{"compound": "SiO2/Si3N4", "system": "added Na atom (bonded to 6 O at 2.37 to 2.73 Å; 2.9 Å into the amorphous SiO2 from the interface) at interstitial Na (charge +1; 2.9 Å into the amorphous SiO2 from the interface) in a stack", "method": "HSE06 ΔSCF", "remark": "atoms' shifts narrowly missed their lab check; one small model of the interface", "difference of the Na 1s binding energy from that of gaseous NaCl (the solid's counted from the valence band maximum of amorphous Si3N4, and the gas's from the vacuum level) [eV]": -7.88}